compound & symmetry & case & functional & remark & result \\
\hline
ordered Zr$_{0.8}$Ti$_{0.2}$N & R-3m, rhombohedral & - & r²SCAN & - & formation energy from the elements -1.96 eV atom⁻¹ \\
WMo$_2$ & P-3m1, trigonal & Zr substituting for W, 1 in 9 & PET-MAD-S 1.6 (machine-learned potential) & - & ΔE$_{sub}$ -0.04 eV \\
Al2PSb & P3m1 & (11-20) surface, 4.1 Å film & MACE-MPA-0 (machine-learned potential) & - & E$_{surf}$ 0.45 J m-2 \\
ordered SnS$_{1.5}$Se$_{0.5}$ & Pmc2$_1$, orthorhombic & ultrathin sheet, 1 layer & LDA & doubtful & electron affinity 5.66 eV \\
Zn2SSe & P3m1 & - & revTPSS & - & theoretical energy band gap 1.77 eV \\
Fe$_3$Ni & Fm-3m, cubic & - & MEAM (force field) & - & bulk modulus B$_0$ 173 GPa \\
PdSi (palladium monosilicide) & P2$_1$3, cubic & - & GGA-PBEsol & - & density of states within about 0.2 eV of the Fermi energy 0.330 states/eV per atom \\
Al3NPAs & Imm2 & Sn substituting for Al (site 1 of 3), 1 in 15 & LDA & - & ΔE$_{sub}$ 1.87 eV \\
Ru2GeSi & P21 & - & PET-OMat-S (machine-learned potential) & without LO-TO splitting & highest-frequency Γ mode without LO–TO splitting 409 cm^-1 \\
InSb3Se4S2 & - & sheet & HSE & doubtful & IP 5.55 eV \\
InAlPSb & R3m & (11-20) surface, 8.6 Å film & GGA-PBE & - & IP 5.07 eV \\
GeSiO4 & I-4 & In substituting for Si, under +2.25% of biaxial strain in the (001) plane, 1 in 4 & LDA & - & total spin moment m$_s$ of the cell 1 Bohr magnetons; maximum local spin moment 0.196 Bohr magnetons \\